Calculated properties

## Pca2_1 Hf0.5Zr0.5O2 (011) slab in vacuum (8 cation layers), polar axis c, Hf and Zr in alternate planes, with 2 × (F⁻ added on the positive face and O replaced by F on the negative face) per 37 Å² cell, faces named by its polarization as cut
r2SCAN on r2SCAN+rVV10 geometries results
remark: not checked against measurements; the film left that phase as it relaxed, and what it became depends on the search
excess energy per surface area (mean of both faces, relative to the crystal and free HF and H2O at 0 K): 0.645 J/m²
energy relative to the bulk monoclinic (P21/c) phase and free HF and H2O at 0 K: 243.3 meV per cation
vacuum level at the polarization's positive face minus that at its negative face: 0.00 eV

## freestanding (111)-oriented film of R3-phase HfO2 (5 cation layers thick), indexed on a 5.1 × 5.1 × 5.1 Å cell, with 2 H2O taken up on each face per 44 Å² cell, faces named by its polarization as cut
r2SCAN+rVV10 results
remark: not checked against measurements; the film left that phase as it relaxed, and what it became depends on the search
excess energy per surface area (mean of both faces, relative to the crystal and free H2O at 0 K): 0.176 J/m²
energy relative to the bulk monoclinic (P21/c) phase and free H2O at 0 K: 237.5 meV per cation